Simulation summary

formula & space group & theory & remark & result & observed \\
\hline
monoclinic AlGa3N4 & Pm & r2SCAN & - & lattice contribution to the thermal conductivity along a at 300 K (Boltzmann transport, r2SCAN functional) 126.68 W/(m K); lattice thermal conductivity along the b axis at 300 K (BTE, r2SCAN) 164.84 W/(m K); κ_ph ∥ c (300 K, BTE, r2SCAN) 132.38 W/(m K); Λ at κ_cum/κ_L = 0.5 (r2SCAN phonon BTE, 300 K) 610.5 nm; directionally averaged lattice thermal conductivity κ_l at 300 K for a monoisotopic composition (Peierls–Boltzmann equation, r2SCAN) 152.29 W/(m K); relative weight of four-phonon processes in the scattering of heat-conducting phonons at 300 K (r2SCAN Boltzmann transport) 3.0 % & - \\
Cd2TiO4 & P4322 & r2SCAN & - & lattice contribution to the thermal conductivity along a at 300 K (Boltzmann transport, r2SCAN functional) 3.67 W/(m K); lattice thermal conductivity along the b axis at 300 K (BTE, r2SCAN) 3.67 W/(m K); κ_ph ∥ c (300 K, BTE, r2SCAN) 3.69 W/(m K); Λ at κ_cum/κ_L = 0.5 (r2SCAN phonon BTE, 300 K) 69.1 nm; directionally averaged lattice thermal conductivity κ_l at 300 K for a monoisotopic composition (Peierls–Boltzmann equation, r2SCAN) 3.70 W/(m K); relative weight of four-phonon processes in the scattering of heat-conducting phonons at 300 K (r2SCAN Boltzmann transport) 7.7 % & - \\
cubic AlGa3Sb4 & P-43m & r2SCAN & - & lattice contribution to the thermal conductivity along a at 300 K (Boltzmann transport, r2SCAN functional) 40.69 W/(m K); lattice thermal conductivity along the b axis at 300 K (BTE, r2SCAN) 40.69 W/(m K); κ_ph ∥ c (300 K, BTE, r2SCAN) 40.69 W/(m K); Λ at κ_cum/κ_L = 0.5 (r2SCAN phonon BTE, 300 K) 1015.8 nm; directionally averaged lattice thermal conductivity κ_l at 300 K for a monoisotopic composition (Peierls–Boltzmann equation, r2SCAN) 41.58 W/(m K); relative weight of four-phonon processes in the scattering of heat-conducting phonons at 300 K (r2SCAN Boltzmann transport) 19.9 % & - \\
orthorhombic BaTa2O6 (barium metatantalate) & Pbam & r2SCAN & - & lattice contribution to the thermal conductivity along a at 300 K (Boltzmann transport, r2SCAN functional) 2.56 W/(m K); lattice thermal conductivity along the b axis at 300 K (BTE, r2SCAN) 2.39 W/(m K); κ_ph ∥ c (300 K, BTE, r2SCAN) 8.76 W/(m K); Λ at κ_cum/κ_L = 0.5 (r2SCAN phonon BTE, 300 K) 7.8 nm; directionally averaged lattice thermal conductivity κ_l at 300 K for a monoisotopic composition (Peierls–Boltzmann equation, r2SCAN) 4.58 W/(m K); relative weight of four-phonon processes in the scattering of heat-conducting phonons at 300 K (r2SCAN Boltzmann transport) 7.6 % & - \\
trigonal GdTiTaO6 (gadolinium titanium tantalate) & P312 & r2SCAN & without scattering by spins & lattice contribution to the thermal conductivity along a at 300 K (Boltzmann transport, r2SCAN functional) 3.74 W/(m K); lattice thermal conductivity along the b axis at 300 K (BTE, r2SCAN) 3.74 W/(m K); κ_ph ∥ c (300 K, BTE, r2SCAN) 2.36 W/(m K); directionally averaged lattice thermal conductivity κ_l at 300 K for a monoisotopic composition (Peierls–Boltzmann equation, r2SCAN) 3.29 W/(m K); largest eigenvalue of κ_lat (r2SCAN, phonon BTE, T = 300 K) 3.74 W/(m K) & - \\
X1-LSO & - & r2SCAN & - & lattice contribution to the thermal conductivity along a at 300 K (Boltzmann transport, r2SCAN functional) 2.96 W/(m K); lattice thermal conductivity along the b axis at 300 K (BTE, r2SCAN) 4.35 W/(m K); κ_ph ∥ c (300 K, BTE, r2SCAN) 3.66 W/(m K); Λ at κ_cum/κ_L = 0.5 (r2SCAN phonon BTE, 300 K) 41.3 nm; directionally averaged lattice thermal conductivity κ_l at 300 K for a monoisotopic composition (Peierls–Boltzmann equation, r2SCAN) 3.60 W/(m K); relative weight of four-phonon processes in the scattering of heat-conducting phonons at 300 K (r2SCAN Boltzmann transport) 8.2 % & Lu2SiO5 (monoclinic C, C2/c): thermal conductivity = 5.3 W/(m K) (single crystal); Lu2SiO5 (monoclinic, C2/c): thermal conductivity = 4.9 W/(m K) (single crystal, 303 K, undoped) \\
rhombohedral AlLu3O6 & R-3 & r2SCAN & - & lattice contribution to the thermal conductivity along a at 300 K (Boltzmann transport, r2SCAN functional) 11.95 W/(m K); lattice thermal conductivity along the b axis at 300 K (BTE, r2SCAN) 11.95 W/(m K); κ_ph ∥ c (300 K, BTE, r2SCAN) 10.60 W/(m K); Λ at κ_cum/κ_L = 0.5 (r2SCAN phonon BTE, 300 K) 127.1 nm; directionally averaged lattice thermal conductivity κ_l at 300 K for a monoisotopic composition (Peierls–Boltzmann equation, r2SCAN) 11.50 W/(m K); relative weight of four-phonon processes in the scattering of heat-conducting phonons at 300 K (r2SCAN Boltzmann transport) 2.0 % & - \\
rhombohedral Pt3Se4 & R-3m & r2SCAN+D4 & without scattering by electrons; metallic, and in good metals electrons carry most of the heat; the lattice part leaves out scattering by electrons, so may be too high & lattice contribution to the thermal conductivity along a at 300 K (Boltzmann transport, r2SCAN functional) 27.20 W/(m K); lattice thermal conductivity along the b axis at 300 K (BTE, r2SCAN) 27.20 W/(m K); κ_ph ∥ c (300 K, BTE, r2SCAN) 1.80 W/(m K); directionally averaged lattice thermal conductivity κ_l at 300 K for a monoisotopic composition (Peierls–Boltzmann equation, r2SCAN) 19.50 W/(m K); maximum over directions of the lattice thermal conductivity (LTC) at 300 K using r²SCAN with a dispersion correction 27.2 W/(m K) & - \\